{"formula": "thermal ALD of Rh on Rh(100) using Rh(acac)(cod) and N2H4", "case": "doses: 10 Pa for 2 s then 100 Pa for 10 s, with 5 s purges, acac: acetylacetonate, cod: 1,5-cyclooctadiene", "xc": "a mean-field microkinetic model on optB88-vdW//rev-vdW-DF2 (worse than guessing on published processes)", "remark": "this model missed its lab check; the model has no sink for the precursor's carbon, so any that stays limits growth; self-limited growth, with solid C favoured; the cycles swing, perhaps falsely, and their mean is taken", "net Rh atom uptake per ALD cycle at 400 °C [atoms/nm²]": 0.28}